Calculated properties

According to r2SCAN+rVV10, the orthorhombic NiFe$_2$O$_4$(100) [spinel (110)]/cubic Ge(110) interface has a work of separation of 1.69 J m⁻², a shortest nearest-neighbor distance across the interface of 1.88 Å and an interface dipole of 0.468 eV.